Within DFT (r2SCAN), intermetallic Nb2IrRh (P4/mmm) is found to have a density of states N(E) averaged over approximately E_F ± 0.4 eV of 0.788 states/eV per atom.

Within RS-DDH, a neutral As monovacancy (site 2 of 3) in As5 Ga6 Sb1 (Pmm2) (24 atoms/cell) (remark: doubtful) is found to have a total spin moment m_s of the cell of 0.500 Bohr magnetons and a largest local spin magnetic moment μ_spin of 0.063 Bohr magnetons.

A Cu-on-Ni substitution in calcium nickel oxide CaNi2O5 (Cmcm) (Cu doping level: 25%) was studied in PBEsol+DMFT (remark: not the ground state), where its long-time d-shell moment in the paramagnet (maximum over sites) equals 1.150 Bohr magnetons and its largest instantaneous d-shell moment m_inst equals 1.543 Bohr magnetons.

Within hybrid DFT (HSE06), Au1 Ba1 Ca1 Cl1 O2 (P2/m) is found to have a V/N of 22.6 Å^3/atom.

the gold gallium antimonide Au8Ga2Sb (P-1) was studied in HISS, where its density of states N(E) averaged over approximately E_F ± 0.4 eV equals 0.234 states/eV per atom.

Within hybrid DFT (HSE06), a two-dimensional crystal of arsenic trioxide is found to have a calculated maximum gap around the Fermi energy of 5.094 eV and a calculated gap between the highest occupied and lowest unoccupied levels of 5.094 eV.

A Ga-on-Al substitution (12-fold site) in ε-Fe5Al8 (1 in every 16 substituted) was studied in DFT (r2SCAN), where its unit-cell edge length a equals 8.774 Å, its mean dopant-site bond length (CN = 12) equals 2.567 Å and its ΔV_atom/V_atom equals -0.058 %.

A Bi-on-Al substitution in B2 PdAl (1 in every 16 substituted) was studied in TM, where its density of states N(E) averaged over approximately E_F ± 0.4 eV equals 0.331 states/eV per atom.

Within DFT (r2SCAN), the yttrium zinc manganese oxide Y2ZnMnO6 (C2/m) is found to have a largest local spin magnetic moment μ_spin of 2.632 Bohr magnetons.

Nb substituting for W in HfWC (P31m) (16.7% Nb) was studied in BEEF-vdW, where its density of states N(E) averaged over approximately E_F ± 0.4 eV equals 0.520 states/eV per atom.

A vanadium-on-Si substitution in tantalum disilicide (P3212) (1 in every 18 substituted) was studied in rev-vdW-DF2 (remark: doubtful: it includes the strain energy of another functional's geometry), where its substitution energy E_sub equals 1.23 eV.

An Ag-on-W substitution in intermetallic WRh3 (P63/mmc) (1 in every 6 substituted) was studied in hybrid DFT (HSE06), where its density of states N(E) averaged over approximately E_F ± 0.4 eV equals 0.591 states/eV per atom.

The (1 1 0) surface plane of calcium lanthanum silver telluride CaLaAgTe3 (P21/m) (7.7 Å thin film) was studied in optB86b-vdW, where its VBM depth below vacuum equals 4.59 eV.

Within AM05, a neutral Sb-on-Al antisite in Hf2Pt2AlSb (Fdd2) (24-atom cell, from the pure elements) (remark: doubtful: it includes the strain energy of another functional's geometry) is found to have a defect formation enthalpy ΔH_f of 1.61 eV.

A neutral Cd monovacancy in intermetallic Ba2CdBi2 (Cmc21) (30-atom supercell, referenced to the pure elements) was studied in r²SCAN+D3(BJ), where its defect formation enthalpy ΔH_f equals 1.82 eV.

Within DFT (r2SCAN), the (10-10) surface plane of tantalum nickel silicide TaNiSi (P-62m) (5.3 Å thin film) is found to have an E_surf of 2.97 J/m².